Calculated properties

DFT (PBE) gives BaPbCaWO6 (space group I-4) (remark: doubtful: the cell and its end members may not have kept one structure) an energy of mixing from Ba2CaWO6 and Pb2CaWO6 in the I4/m structure of 0.357 meV/atom.